1. Cs3VGe2O7 in C2/c: DFT (r2SCAN) net magnetic moment μ 0.00 μ_B/atom
2. W₂Mo₂Se₇Te in P3m1, No. 156, biaxially strained by -3% in the (0001) plane: PBE+D3(BJ) V/N 19.4 Å^3/atom